Q: What does r2SCAN+rVV10 give for a suspended 4-cation-layer-thick TiO2 membrane cut parallel to the (101) plane of anatase (I41/amd) (pristine surface) (remark: not checked against measurements; these methods wrongly put other TiO2 phases below rutile)?
A: The energy relative to the bulk rutile (P42/mnm) phase is 250.4 meV per cation and the energy of the crystal that it was cut from relative to the bulk rutile (P42/mnm) phase is -4.3 meV per cation.

Task: estimate the LAK ΔSCF on r2SCAN geometries result for an N atom (bonded to 6 Ti at 2.08 to 2.15 Å; 3.0 Å from the defect's centre; 1.1 Å into the electrode from the electrode's outer plane that the polarization points away from) at an O vacancy (1.3 Å outside the electrode's outer plane that the polarization points away from) in a stack of TiN(111)–orthorhombic Hf0.5Zr0.5O2–TiN(111) sandwich structure with its oxygen content raised by 5.6 atoms/nm² (remark: atoms' shifts narrowly missed their lab check; one small model of the interface; the oxide has a head-to-head domain wall).
Answer: core-level N 1s binding energy (from the Fermi level, calibrated to one measured line) 397.40 eV and core-level N 1s binding-energy shift (relative to the mean line inside the electrode without the defect) 0.50 eV

Q: What does DFT-PBEsol give for a perovskite cell of 4 SrTiO3 units with 3 of its strontium atoms replaced by barium (lowest arrangement found, (111) film at +2% biaxial strain, space group Pm, pseudocubic axes a ≤ b ≤ c, single domain at 0 K and fixed strain) (remark: the same calculation in r2SCAN+rVV10 missed its lab check; for one orientation of the dopants; the cell is polar, so this may be a frozen ferroelectric's response; r2SCAN+rVV10 missed a lab check of how strain shifts anatase's soft mode; omits the quantum motion that keeps real SrTiO3 non-polar)?
A: The polarization induced by 1 MV/cm (normal to the film, in the softer sense) is 3.98 μC/cm² and the energy density stored at 1 MV/cm (normal to the film, in the softer sense) is 1.99 J/cm³.

Q: What does HSE06 on r2SCAN+rVV10 geometries give for monoclinic P21/c Hf0.5Zr0.5O2 doped with 6.25% Ce on the cation sites (epitaxially strained to the (001) plane of the polar phase at +1% biaxial strain, in its own lowest-energy orientation, single Hf15Zr15Ce2O64 SQS) (remark: not checked against measurements)?
A: The highest filled level relative to the polar Pca21 film's (aligned at the anions) is -0.06 eV and the lowest empty level relative to the polar Pca21 film's (aligned at the anions) is 0.12 eV.

Task: estimate the rev-vdW-DF2 + harmonic transition-state theory result for outward oxygen transport at the (110)-oriented tantalum surface (1.6 O/nm², subsurface (≤ 2.15 Å deep) → surface, most stable site of each).
Answer: log10 of the rate constant in s⁻¹ (200 °C) 11.1, log10 of the rate constant in s⁻¹ (300 °C) 11.4 and log10 of the rate constant in s⁻¹ (400 °C) 11.6

Q: What does rev-vdW-DF2//r2SCAN+rVV10 give for the reaction O-H* + HfCl4 → O-HfCl3* + HCl on TiN(111) capped by 1 ML O in the next-layer N positions, with one in three O bearing H (surface cell area 0.93 nm²) (remark: r2SCAN+rVV10 missed its lab check on barriers; a higher saddle may lie on the way; other bonds change too)?
A: The transition-state energy (relative to the separated reactants) is -0.89 eV.

Task: estimate the r2SCAN+rVV10 on rescaled rev-vdW-DF2 geometries result for the Pt_W defect 2.2 Å below the W(110) surface (remark: the same calculation in rev-vdW-DF2 missed its lab check on pure metals).
Answer: substitution energy (Pt taken from solid Pt, W returned to solid W) 0.95 eV and segregation energy (from the like site 4.4 Å deep, negative if this site is favored) -0.02 eV

Q: What does LAK on r2SCAN geometries give for a Zn atom (neighbours O at 1.90, 1.90, 1.98 and 2.22 Å; nearest metal Ga at 2.84 Å; 4.76 Å from the defect) at an O vacancy (charge +1; the missing O was bonded to 1 Ga and 2 Zn; nearest metals Ga at 1.7 Å, Zn at 2.0 Å, Zn at 2.3 Å, Ga at 3.2 Å and Ga at 3.5 Å) in amorphous Ga-Zn mixed oxide with a molar Ga-to-Zn ratio of 1:2 (remark: not checked against measurements; a learned potential made the glass; the isotropic part lacks core polarization; this form is never the stable one in HSE06)?
A: The isotropic ⁶⁷Zn hyperfine coupling is 18.0 MHz, the principal ⁶⁷Zn hyperfine value (smallest in size) is 16.4 MHz, the principal ⁶⁷Zn hyperfine value (middle in size) is 17.6 MHz and the principal ⁶⁷Zn hyperfine value (largest in size) is 19.9 MHz.

Task: estimate the RPBE//rev-vdW-DF2 result for the reaction [CH3][N]1[Si]2[N]([CH3])[C]12[CH3]* → cyclo[C(CH3)N(CH3)SiN(CH3)]* on Ir(111) (remark: not checked against measurements).
Answer: reaction energy (each species adsorbed separately) 1.43 eV

Task: estimate the RPBE//rev-vdW-DF2 result for MoOBr on Si-terminated hexagonal MoSi2(10-11) (remark: the same calculation in rev-vdW-DF2 missed its lab check).
Answer: adsorption energy (negative if bound) -3.98 eV and formation energy (against Mo(s), HBr(g), H2O(g) and H2(g)) -1.31 eV

Task: estimate the ωB97M-V/C-PCM//B3LYP-D4 with no outer waters result for the formation of [In(C7H5O2)(H2O)5]²⁺ from [In(H2O)6]³⁺ and C7H5O2⁻ in aqueous solution with release of H2O (ligand, in any protonation state: benzoate) (remark: the same calculation in ωB97M-V/SMD missed its lab check).
Answer: log10 of the binding constant at 25 °C 20.4

Task: estimate the ωB97M-V/SMD//B3LYP-D4 result for acid hydrolysis of the Ga–Sb bond in the GaSb cluster model Ga(OH)2(H2O)-SbH2 by aqueous H3O⁺ (3 additional explicit water molecules, 1 M etchant, hydrolysis) (remark: this method missed its lab check; the metal has fewer neighbors than in many solids, so may react far more easily than its film; the metal may hold too few waters; ωB97M-V's barriers on metals are below measured ones).
Answer: gas-phase electronic part of the Gibbs energy barrier at 25 °C 172.2 kJ/mol, continuum solvation part of the Gibbs energy barrier at 25 °C -55.0 kJ/mol, zero-point part of the Gibbs energy barrier at 25 °C -18.7 kJ/mol, thermal enthalpy part of the Gibbs energy barrier at 25 °C 0.9 kJ/mol and entropic (-TΔS) part of the Gibbs energy barrier at 25 °C -2.1 kJ/mol

Task: estimate the r2SCAN+rVV10 result for La_Pt point defect in suspended monolayer 1T-PtSe2 (remark: such values missed their lab check).
Answer: transition level above valence band (+1/0) 0.08 eV, transition level below conduction band (+1/0) 1.50 eV, transition level relative to the vacuum level (+1/0) -5.87 eV, transition level above valence band (0/-1) 0.87 eV, transition level below conduction band (0/-1) 0.70 eV and transition level relative to the vacuum level (0/-1) -5.08 eV

Task: estimate the r2SCAN + one-dimensional multiphonon theory with HSE06 coupling result for a Ga-for-P substitution (Ga_P) in zinc-blende indium(III) phosphide (F-43m) (spin-polarized, total moment 0 μB at charge state +4 and 1 μB at charge state +3, not the lowest-energy structure but a metastable one at charge state +3) (remark: it has rearranged away from the named sites; one charge is never the lowest (negative U); such values missed their lab check badly, and real capture can be far faster).
Answer: direct multiphonon capture cross-section at 300 K (hole capture at charge +3) 1.8e-19 cm²

Task: estimate the DFT-r2SCAN result for a vacancy of C in C (Fd-3m) (net spin 1 μB at charge +1 and 0 μB at charge 0) (remark: the spin is unsure; may be a broken-symmetry spin state; such values missed their lab check).
Answer: emission width at 0 K (electron capture at charge +1) 0.23 eV

Task: estimate the DFT-r2SCAN result for an O atom (bonded to 4 In; 2.60 Å from the defect) at interstitial H (charge -1; as H on metal; nearest metals In at 1.8 Å, In at 1.8 Å, In at 3.2 Å, In at 3.3 Å and In at 3.5 Å) in amorphous InGaZnO_x (In/Ga/Zn molar ratio 10/1/1) (remark: not checked against measurements; a learned potential made the glass; usually not the lowest form at this charge; includes a lasting rearrangement of the glass; without the cell's charged background, about 0.2 eV higher per unit of positive charge; with the core hole its sign may differ).
Answer: initial-state O 1s binding-energy shift (relative to its element's mean in the defect-free film) -0.09 eV and initial-state O 1s binding-energy shift (relative to the same atom without the defect) -0.24 eV

Q: What does B2GP-PLYP-D3(BJ)//ωB97X-D3(BJ) give for the gas-phase dissociative electron attachment e⁻ + Ga(acac) → Ga⁻ + acac (acac: acetylacetonato) (remark: not checked against measurements; an atom's spin-orbit lowering may be too small)?
A: The thermochemical threshold energy at 0 K is 4.31 eV.

Task: estimate the optB88-vdW//r2SCAN+rVV10 result for the reaction Mo(MeCp)(CO)2(NO) → Mo(MeCp)(CO)(NO)* + CO (Mo(MeCp)(CO)2(NO) = dicarbonyl(methylcyclopentadienyl)(nitrosyl)molybdenum) at a full inhibitor layer of acetic acid (bound by AcOH + NH2* → C2H3O2* + NH3; 4.3 per nm²) on amorphous Si3N4, surface groups: 4.3 NH2/nm² + 4.3 NH/nm² (surface cell area 1.16 nm²) (remark: not checked against measurements; an unconfirmed saddle; its edge-sharing tetrahedra may be unusually reactive; one patch of a glass that a learned potential made; the slab has a lower form).
Answer: transition-state energy (relative to the separated reactants) 1.61 eV, activation barrier (from the adsorbed state) 2.68 eV and shift of the transition-state energy by the inhibitor (inhibited less uninhibited surface, each at its best site) 1.34 eV

Q: What does ωB97M-V//r2SCAN+rVV10 with a CCSD(T) cluster correction give for the reaction Ge2H6(g) + H* → GeH3* + GeH4(g) (exchange with a surface group; the molecule's Ge atom gives one of its own H atoms to the leaving group, and takes the surface's) at a surface Ge atom on hydrogen-passivated germanium (111) surface (1.25 nm² supercell) (remark: not checked against measurements; the saddle covers only part of the step)?
A: The activation barrier (from the adsorbed state) is 1.66 eV, the transition-state energy (relative to the separated reactants) is 1.37 eV, the reverse barrier (from the adsorbed products) is 1.89 eV and the overall barrier (largest rise from any state to a later one, desorption included) is 1.66 eV.

Task: estimate the DFT-r2SCAN result for an O atom (bonded to 2 In and 1 Ga; 3.84 Å from the defect) at interstitial H (charge +1; as a hydroxyl; nearest metals In at 2.5 Å, Zn at 2.6 Å, In at 2.8 Å, In at 2.8 Å and Zn at 2.8 Å) in amorphous InGaZnO_x (In/Ga/Zn molar ratio 3/1/1) (remark: not checked against measurements; a learned potential made the glass; includes a lasting rearrangement of the glass; without the cell's charged background, about 0.2 eV higher per unit of positive charge; with the core hole its sign may differ).
Answer: initial-state O 1s binding-energy shift (relative to its element's mean in the defect-free film) -0.05 eV and initial-state O 1s binding-energy shift (relative to the same atom without the defect) 0.29 eV

Q: What does r2SCAN+rVV10 give for OH on amorphous HfO2 (6.7 F per nm²) (not dissociated, surface concentration 0.84E14 cm-2) (remark: not checked against measurements; one small patch, and a learned potential made the glass; the surface is metastable, as it has a lower form; a bond of the surface opens)?
A: The adsorption energy (negative if bound) is -1.82 eV.

Task: estimate the DFT-r2SCAN result for an O atom (neighbours Ga at 1.84 Å (which has 4 O), Ga at 1.86 Å (3 O), Ga at 1.94 Å (5 O); 3.21 Å from the defect) at an O vacancy holding one H (charge 0; as H on metal; the missing O was bonded to 3 Ga; nearest metals Ga at 1.6 Å, Ga at 1.8 Å, Ga at 2.0 Å, Ga at 3.5 Å and Ga at 3.5 Å) in amorphous Ga-Zn mixed oxide with a molar Ga-to-Zn ratio of 5:1 (remark: a learned potential made the glass; the structure isn't a minimum in HSE06; this form is never the stable one in HSE06).
Answer: net s spin on the atom (in its PAW sphere) 0.005 electrons and net p spin on the atom (in its PAW sphere) 0.067 electrons

Q: What does vdW-DF2 give for adsorbed SiH4 on bare Nb(110) (coverage 0.81 per nm², reacted: split into SiH (on Nb) and 3 × H (on Nb), 3 Si-H bonds opened) (remark: the same calculation in r2SCAN+rVV10 missed its lab check)?
A: The reactive adsorption energy from the gas (negative if exothermic) is -2.51 eV.

Q: What does PBEsol ΔSCF on r2SCAN+rVV10 geometries give for an N atom (in C2H6N; bonded to 2 C, and to Ga of the surface) of reacted Ti(NMe2)4 (split into C6H18N3Ti (on O and Zn) and C2H6N (on Ga)) on clean surface of InGaZnO4 in the amorphous phase (adsorbed at an areal density of 0.86/nm²) (remark: not checked against measurements; one small patch, and a learned potential made the glass; other products may be lower)?
A: The core-level N 1s binding-energy shift (relative to N bonded to 2 C and Ti in gaseous Ti(NMe2)4) is 0.78 eV.

Task: estimate the DFT-r2SCAN result for CsCl-type HfRu (cell and coordinates from the r²SCAN meta-GGA).
Answer: ballistic conductance per area (across the (001) plane) 0.327 ×10¹⁵ S/m², ballistic conductance per area (across the (110) plane) 0.323 ×10¹⁵ S/m² and ballistic conductance per area (across the (111) plane) 0.321 ×10¹⁵ S/m²

Q: What does ωB97M(2) with measured sublimation enthalpies give for the reaction MoCp(CO)2(NO)(g) + 1/4 CH3CH(CH3)OH(g) → Mo(s) + 1/4 CH3C(CH3)O(g) + 11/8 CH2CHCCH(g) + 3/2 CO2(g) + 1/2 N2(g) (remark: the same calculation in ωB97M-V missed its lab check)?
A: The reaction enthalpy at 298 K is 0.87 eV.

Task: estimate the scalar-relativistic r2SCAN result for an isolated neutral C–Nb atom pair (most stable electronic state found, E = 0 for the dissociated atoms) (remark: not checked against measurements).
Answer: interaction energy (1.5 Å apart) -4.011 eV

Task: estimate the DFT-HSE06 result for a Ta interstitial defect (Ta_i) in cubic yttrium(III) oxide (Ia-3) (remark: a lower state may be missing; spin-orbit coupling matters here, and is left out; less sure for a partly filled d or f shell; the host's gap may be too narrow; this method missed its lab check).
Answer: transition level above valence band (+3/+2) 3.24 eV, transition level below conduction band (+3/+2) 2.42 eV, transition level above valence band (+2/+1) 4.29 eV, transition level below conduction band (+2/+1) 1.36 eV, transition level above valence band (+1/0) 4.63 eV and transition level below conduction band (+1/0) 1.03 eV

Q: What does B2GP-PLYP-D3(BJ)//ωB97X-D3(BJ) give for the gas-phase dissociative ionization e⁻ + Cu(acac)(NCMe) → Cu(NCMe)⁺ + acac + 2 e⁻ (NCMe: acetonitrile, acac: acetylacetonato) (remark: not checked against measurements)?
A: The thermochemical threshold energy at 0 K is 9.86 eV.

Q: What does transition-state theory on optB88-vdW//r2SCAN+rVV10 give for the reaction O-H* + CoCp2 → O-Co(C5H5)* + CpH (CoCp2 = bis(cyclopentadienyl)cobalt) on SiOCH model surface of methylated a-SiO2 (2.8 Si-CH3/nm², 1.4 OH/nm²) (1.45 nm² periodic slab, gas held at 10 Pa) (remark: r2SCAN+rVV10 missed its lab check on sticking probabilities; a spin crossing wasn't calculated; its electronic state is in doubt; one patch of a glass that a learned potential made; the slab may have a lower form)?
A: The log10 of the net rate per site in s⁻¹, ignoring competing reactions (150 °C) is -7.6, the log10 of the net rate per site in s⁻¹, ignoring competing reactions (250 °C) is -5.4, the log10 of the net rate per site in s⁻¹, ignoring competing reactions (350 °C) is -3.9 and the log10 of the net rate per site in s⁻¹, ignoring competing reactions (450 °C) is -2.9.

Task: estimate the r2SCAN+rVV10 result for a wurtzite Al0.67Sc0.33N(0001) film sandwiched between Al-terminated RuAl(001) electrodes under short-circuit conditions (8 cation planes thick, ordered alloy with zigzag chains of the rarer cation, CsCl-type RuAl strained to fit the film, abrupt single-domain model, at the interface that the polarization points away from) (remark: not checked against measurements; the electrode is strained by up to 5.5%).
Answer: areal density of contacts from the film's Sc to the electrode's Al 9.6 per nm², shortest length of contacts from the film's Sc to the electrode's Al 2.90 Å and mean length of contacts from the film's Sc to the electrode's Al 3.05 Å

Task: estimate the ωB97X-D3(BJ) result for the prereaction complex for gas-phase formation of MoO2(NH2NH)F and HF from MoO2F2 and N2H4 by protonolysis (singlet spin state).
Answer: entropy at 298 K and 1 bar relative to the separated reactants -164.0 J/(mol K) and total Hirshfeld charge on the first reactant's atoms -0.28 e